Q: What does rev-vdW-DF2 give for CHCH2CHC adsorbed on the Ru (0001) facet?
A: The net Bader charge on the adsorbate is -0.84 e, the work function change on adsorption (one adsorbate per 1.02 nm²) is -0.55 eV and the highest harmonic wavenumber of the adsorbate is 3042 cm-1.

Q: What does rev-vdW-DF2 give for C2H5 adsorbed on the Mo (321) facet?
A: The net Bader charge on the adsorbate is -0.43 e, the work function change on adsorption (one adsorbate per 1.11 nm²) is -0.42 eV and the highest harmonic wavenumber of the adsorbate is 3036 cm-1.